Calculated properties

PBEsol gives TiPtRu2Si4 in Pm an E<sub>form</sub> of -0.66 eV per atom.